Calculated properties

Crystal  Space group  System  Functional  Remark  Result
strontium orthostannate (Sr2SnO4)  No. 55  -  DFT-r2SCAN  without LO-TO splitting  highest optical phonon frequency at Γ 604 cm^-1
Na1 S2 Tb1  No. 166  electrons as charge carriers  DFT-HSE06  -  thermoelectric power at 900 K and a carrier density of 1e+18 cm⁻³ -674 uV/K; thermoelectric power at 900 K and a carrier density of 1e+19 cm⁻³ -476 uV/K; thermoelectric power at 900 K and a carrier density of 1e+20 cm⁻³ -281 uV/K; thermoelectric power at 900 K and a carrier density of 1e+21 cm⁻³ -114 uV/K
Hg1 P2  No. 160  holes in the valence band  r²SCAN + spin-orbit coupling  The undoped crystal's own electrons and holes change the coefficient by 10 μV/K or more up to 10¹⁸ per cm³ at 600 K and up to 10¹⁹ at 900 K, and the second set's often at heavier doping and lower temperature too. Those values, of which some even have their sign reversed, hang on the gap, and on giving electrons and holes the same relaxation time. r2SCAN usually makes a gap too narrow. HSE06 gives these bands a gap of 0.66 eV  thermoelectric power at 900 K and a carrier density of 1e+18 cm⁻³ -91 uV/K; thermoelectric power at 900 K and a carrier density of 1e+19 cm⁻³ 232 uV/K; thermoelectric power at 900 K and a carrier density of 1e+20 cm⁻³ 408 uV/K; thermoelectric power at 900 K and a carrier density of 1e+21 cm⁻³ 215 uV/K
YAl7N8  Cm  at 300 K  DFT-r2SCAN  -  frequency ω at which the normalized cumulative κ_L reaches 50% 105 cm^-1; frequency ω at which the normalized cumulative κ_L reaches 90% 366 cm^-1
CuInTeS  Cc  -  r²SCAN+rVV10 and r²SCAN  -  elastic tensor component C11 98.8 GPa; elastic tensor component C12 35.6 GPa; elastic tensor component C13 54.2 GPa; elastic tensor component C22 98.5 GPa; elastic tensor component C23 53.8 GPa; elastic tensor component C33 82.8 GPa
Al2 O7 Si2  No. 15  -  DFT-r2SCAN  -  1D u_rms(Al) at 0 K 0.042 Å; 1D u_rms(Si) at 0 K 0.039 Å; 1D u_rms(O) at 0 K 0.053 Å
yttrium scandate (YScO3)  No. 185  temp. 600 K  DFT-r2SCAN  -  frequency ω at which the normalized cumulative κ_L reaches 50% 68 cm^-1; frequency ω at which the normalized cumulative κ_L reaches 90% 201 cm^-1
LaScNi2Si2  P-3m1  -  DFT-r2SCAN  -  root-mean-square Fermi velocity 0.49 ×10⁶ m/s; logarithmic average phonon frequency ω_log 16 meV; coupling-weighted RMS phonon energy 20 meV; λ⟨(ħω)²⟩ 150 meV²; median phonon energy weighted by α²F(ω)/ω 14 meV; energy of the highest-frequency phonon mode 45 meV
Ba2 Ir1 O6 Sc1  No. 225  -  DFT-r2SCAN  may be too low, without LO-TO splitting  highest phonon frequency ω_max 762 cm^-1
lutetium niobate (LuNbO4)  No. 13  holes in the valence band  r²SCAN + spin-orbit coupling  -  peak thermoelectric power factor per relaxation time at 300 K 9.8 ×10¹⁰ W/(m K² s); peak thermoelectric power factor per relaxation time at 600 K 24 ×10¹⁰ W/(m K² s); peak thermoelectric power factor per relaxation time at 900 K 30 ×10¹⁰ W/(m K² s)
Ba7 O21 Ta4 Ti2  No. 166  -  DFT-r2SCAN  -  highest phonon frequency ω_max 867 cm^-1; frequency of the uppermost LO branch as q → 0 867 cm^-1; mean vibrational frequency 314 cm^-1; first-moment Debye temperature 603 K; maximum phonon gap 35 cm^-1; E_ZPE 58.5 meV/atom
Ag1 La1 O2  No. 194  temp. 300 K  DFT-r2SCAN  -  third- to second-order force ratio F_3/F_2 in percent at classical thermal displacements 20; 4ph percentage of the scattering rate of heat-carrying modes 13; 100 × κ_C/(κ_P + κ_C) 1